DFT results

PBEsol ΔSCF on r2SCAN+rVV10 geometries gives a C atom (in a molecule with no bond to the surface; bonded to 3 H and C) of intact adsorbed Si(nPr)(OMe)3 on trimethylsilylated α-cristobalite SiO2(101) (2.4 OSiMe3/nm², 2.4 OH/nm²) (surface coverage 0.61 nm⁻²) (remark: its lab check passed, but had no case like this; one of several forms of this termination) a core-level C 1s binding energy (from the vacuum level of the adsorbate-free surface, calibrated to one measured line) of 290.08 eV.